{"compound": "CoNiAgIr", "space_group": "#25", "system": "-0.5% uniaxial strain along [010]", "method": "r²SCAN", "volume [Å³/atom]": 13.7}